Computed values

r²SCAN+rVV10 predicts that CuBi2I7 in P1 has a K0 of 18 GPa.

r²SCAN+rVV10 gives HgCu2GeTeS3 in Cm a K0 of 71 GPa.

r²SCAN+U predicts that Ni5O8 in P2/m has a K0 of 81 GPa.

r2SCAN predicts that Pd6HfY in Fm-3m has a K0 of 167 GPa.

r2SCAN predicts that ReMnB4 in Pmmn has a K0 of 268 GPa.

r2SCAN predicts that Ti3O5 in C2/m has a K0 of 193 GPa.

r2SCAN gives In2ZrS4 in Imma a K0 of 47 GPa.

PBEsol gives TiSc2N3 in Immm a K0 of 241 GPa.